Simulation summary

We ran r2SCAN+rVV10 on Ag2Bi2US6 (C2/m) and found that its total magnetic moment per atom is 0.00 μB/atom.

When CoPd5Pt6 (Immm) is calculated with r2SCAN meta-GGA, the total magnetic moment per atom is 0.47 μB/atom.

We ran r2SCAN+U on Pu7AsCl12 (R-3) and found that its total magnetic moment per atom is 2.05 μB/atom.

We ran r2SCAN meta-GGA on Ti2NbZn (P4/mmm) and found that its total magnetic moment per atom is 0.00 μB/atom.

We ran r2SCAN+U on LiUBrF4 (C2/m) and found that its total magnetic moment per atom is 0.00 μB/atom.

When Ti4AgIn5 (P4/mmm) is calculated with r2SCAN meta-GGA, the total magnetic moment per atom is 0.00 μB/atom.

We ran r2SCAN meta-GGA on V2GaN (R3m) and found that its total magnetic moment per atom is 0.00 μB/atom.

We ran r2SCAN meta-GGA on Ti3V (Fm-3m) and found that its total magnetic moment per atom is 0.06 μB/atom.

We ran r2SCAN meta-GGA on LiGdSe2 (I4_1/amd) and found that its total magnetic moment per atom is 0.00 μB/atom.

When C22H24CoN4O8 (P-1) is calculated with r2SCAN+rVV10, the total magnetic moment per atom is 0.05 μB/atom.

We ran r2SCAN meta-GGA on FeCu3 (P-6m2) and found that its total magnetic moment per atom is 0.71 μB/atom.

When CdAm6Si2S14 (P3) is calculated with r2SCAN meta-GGA, the total magnetic moment per atom is 1.57 μB/atom.